Calculated properties

PET-MAD-S 1.6 (machine-learned potential) predicts that a Sb_Te center in TlScTe2 (R-3m) (on 1 of 14 sublattice sites) has a substitution energy E_sub of 1.62 eV.
HSE06 hybrid DFT gives a Sb_Ir center in tetragonal IrV (on 1 of 16 sublattice sites) a substitution energy E_sub of 0.32 eV.
mBEEF predicts that W substituting for Nb (site 1 of 4) in Ta2Nb4As3P3 (Cm) (1 in 12) (remark: doubtful: it includes the strain energy of another functional's geometry) has a substitution energy E_sub of 1.38 eV.
rev-vdW-DF2 gives a Pb_Bi center in BiPtSe (P213) (on 1 of 8 sublattice sites) (remark: doubtful: it includes the strain energy of another functional's geometry) a substitution energy E_sub of -0.06 eV.
r2SCAN meta-GGA predicts that Pb substituting for Cu in Cu2CoSnS4 (I-42m) (1 in 8) has a substitution energy E_sub of 1.68 eV.
HSE06 hybrid DFT gives a Mo_V center in Au2VNb2 (I4/mmm) (on 1 of 5 sublattice sites) a substitution energy E_sub of -0.19 eV.
HSE06 hybrid DFT predicts that a Cl_F center (site 2 of 3) in Pd2F5 (P-1) (on 1 of 20 sublattice sites) (remark: doubtful: it includes the strain energy of another functional's geometry) has a substitution energy E_sub of 0.87 eV.
MS-PBEl predicts that an Ag_Ti center in ordered Hf0.5Ti0.5B2 (I-4m2) (on 1 of 9 sublattice sites) (remark: doubtful: it includes the strain energy of another functional's geometry) has a substitution energy E_sub of 6.38 eV.
r²SCAN+SOC gives a Sn_In center in InHf4MgC2 (P-6m2) (on 1 of 4 sublattice sites) (remark: doubtful: it includes the strain energy of another functional's geometry) a substitution energy E_sub of -0.25 eV.
r²SCAN+D3(BJ) predicts that a Ca_La center in TaLaSr2O6 (P21/c) (on 1 of 4 sublattice sites) has a substitution energy E_sub of 3.18 eV.
r2SCAN meta-GGA gives a vanadium dopant on a Zr site (4-fold site) in AlNi4Zr5 (P4/m) (on 1 of 15 sublattice sites) a substitution energy E_sub of 0.75 eV.
SevenNet-0 (machine-learned potential) predicts that a Nb_Ta center in Pt3Ta2S2Se8 (P-1) (on 1 of 4 sublattice sites) (remark: doubtful: it includes the strain energy of another functional's geometry) has a substitution energy E_sub of 0.01 eV.
r2SCAN meta-GGA predicts that Na substituting for Ta (3-fold site) in Ta3AlC2 (P63/mmc) (1 in 24) has a substitution energy E_sub of 3.14 eV.
r²SCAN+rVV10 predicts that an In_Zn center in Ti2ZnMnO6 (R3) (on 1 of 4 sublattice sites) has a substitution energy E_sub of 1.19 eV.
MS2 predicts that a Bi_Hf center in SnHfS4 (Imma) (on 1 of 4 sublattice sites) (remark: doubtful: it includes the strain energy of another functional's geometry) has a substitution energy E_sub of 4.60 eV.
PET-MAD-S 1.6 (machine-learned potential) gives a Pt_Ag center in Zn3Ag2Au6 (C2/m) (on 1 of 6 sublattice sites) a substitution energy E_sub of -0.52 eV.